Computed values

We ran PBE on orthorhombic Li2CdSiO4 [Pmm2, orthorhombic] (remark: doubtful: it includes the strain energy of another functional's geometry) and found that its formation enthalpy is -1.86 eV/atom.

When the neutral point defect V_In in cubic Y-Ag-In compound YAg4In [F-43m, cubic] (pure-element reservoirs, 24-atom supercell) is calculated with PBE (remark: doubtful: it includes the strain energy of another functional's geometry), the E_f is 1.71 eV.

We ran MACE-MPA-0 (machine-learned potential) on TaNbN [P3m1] and found that its c44 is 33.88 GPa, its Poisson's ratio νH in the Hill approximation is 0.396, its polycrystalline longitudinal sound velocity is 5.409 km s⁻¹, its transverse sound velocity vt of the polycrystalline aggregate is 2.247 km s⁻¹ and its θD^el is 318.8 K.

When a two-dimensional structure of monoclinic ordered BiSbSe1.5Te1.5 [Cm, monoclinic] (layer count 1) is calculated with PBE+D3(BJ), the average nearest-neighbor distance is 2.905 Å, the height difference Δz between the highest and lowest atoms is 7.448 Å, the unit-cell parameter a is 4.182 Å and the lattice parameter b is 7.240 Å.